Calculated properties

| Compound | System | Theory | Remark | Result |
|---|---|---|---|---|
| hydroxylated m-HfO2(-111) (2.3 terminal OH/nm², 2.3 bridging OH/nm²) | reaction O-H* + Ru(EtCp)2 → O-Ru(EtCp)* + EtCpH (Ru(EtCp)2 = bis(ethylcyclopentadienyl)ruthenium) at a full inhibitor layer of aniline (bound by aniline + OH* → C6H6N* + H2O; 4.6 per nm²), less one molecule per cell,, 1.31 nm² cell | ωB97M-V//r2SCAN+rVV10 | not checked against measurements; from a constrained structure, not a true saddle | transition-state energy (relative to the separated reactants) 5.76 eV; activation barrier (from the adsorbed state) 6.71 eV; shift of the transition-state energy by the inhibitor (inhibited less uninhibited surface, each at its best site) 4.48 eV |
| clean (110) facet of W | reaction [C4H9S]* + HfI4 → I* + [C4H9S]HfI3 at a full inhibitor layer of butanethiol (bound by BuSH → C4H9S* + ½ H2; 6.1 per nm²), 1.48 nm² cell | r2SCAN+rVV10 | not checked against measurements; an inhibitor lifts off the surface, over an unknown barrier; from a constrained structure, not a true saddle | transition-state energy (relative to the separated reactants) 3.41 eV; activation barrier (from the adsorbed state) 3.85 eV |
| clean TiN(100) surface | reaction [C2H4S2]H* + Ru(EtCp)2 → [C2H4S2]Ru(EtCp)* + EtCpH (Ru(EtCp)2 = bis(ethylcyclopentadienyl)ruthenium) at a full inhibitor layer of 1,2-ethanedithiol (bound by ethanedithiol → C2H5S2* + ½ H2; 3.4 per nm²), 1.78 nm² cell | optB88-vdW//r2SCAN+rVV10 | not checked against measurements; an unconfirmed saddle; other bonds change too; the reference layer relaxed to a lower form | transition-state energy (relative to the separated reactants) 1.46 eV; activation barrier (from the adsorbed state) 2.52 eV |
| a-SiO2 with an OH site density of 4.1 sites/nm² | reaction O-H* + Ru(acac)2(CO)2 → O-Ru(acac)(CO)2* + Hacac (Ru(acac)2(CO)2 = bis(acetylacetonato)dicarbonylruthenium) at a full inhibitor layer of bis(dimethylamino)dimethylsilane (bound by SiMe2(NMe2)2 + H* → SiC4H12N* + C2H7N; 2.1 per nm²), 1.45 nm² cell | r2SCAN+rVV10 | not checked against measurements; one patch of a glass that a learned potential made; the slab has a lower form; the top may be a constrained point on the way into the layer | transition-state energy (relative to the separated reactants) 1.20 eV; shift of the transition-state energy by the inhibitor (inhibited less uninhibited surface, each at its best site) 1.41 eV |
| clean (111) facet of Cu | reaction Ru(C6H6)(chd) → C12H13Ru* + H* (by C-H scission; Ru(C6H6)(chd) = (benzene)(1,3-cyclohexadiene)ruthenium) at a full inhibitor layer of aniline (bound by aniline → C6H6N* + ½ H2; 5.4 per nm²), 1.48 nm² cell | rev-vdW-DF2//r2SCAN+rVV10 | not checked against measurements; a surface atom is drawn up, over an unknown barrier; from a constrained structure, not a true saddle | transition-state energy (relative to the separated reactants) 2.82 eV; activation barrier (from the adsorbed state) 3.24 eV; shift of the transition-state energy by the inhibitor (inhibited less uninhibited surface, each at its best site) 2.51 eV |
| clean (0001) facet of Ru | reaction Ru(tmm)(CO)3 → C7H5O3Ru* + H* (by C-H scission; Ru(tmm)(CO)3 = tricarbonyl(trimethylenemethane)ruthenium) at a full inhibitor layer of butylsilane (bound by SiH3(nBu) → SiC4H10* + H2; 6.3 per nm²), 1.57 nm² cell | r2SCAN+rVV10 | not checked against measurements; a surface atom is drawn up, over an unknown barrier; from a constrained structure, not a true saddle; the reference layer relaxed to a lower form | transition-state energy (relative to the separated reactants) 8.16 eV; activation barrier (from the adsorbed state) 8.55 eV; shift of the transition-state energy by the inhibitor (inhibited less uninhibited surface, each at its best site) 11.79 eV |
| amorphous Si3N4 with 4.3 NH2 and 4.3 NH per nm² | reaction Ru(tmm)(CO)3 → Ru(tmm)(CO)2* + CO (Ru(tmm)(CO)3 = tricarbonyl(trimethylenemethane)ruthenium) at a full inhibitor layer of octylphosphonic acid (bound by OctPO3H2 + NH2* → PC8H18O3* + NH3; 4.3 per nm²), less one molecule per cell,, 1.16 nm² cell | rev-vdW-DF2//r2SCAN+rVV10 | not checked against measurements; a lower path may exist; a structure isn't fully relaxed; energies may be too low, as the slab itself rearranged; from a constrained structure, not a true saddle; its edge-sharing tetrahedra may be unusually reactive; one patch of a glass that a learned potential made; the reference layer relaxed to a lower form; the slab has a lower form | transition-state energy (relative to the separated reactants) 6.30 eV; activation barrier (from the adsorbed state) 6.93 eV; shift of the transition-state energy by the inhibitor (inhibited less uninhibited surface, each at its best site) 5.31 eV |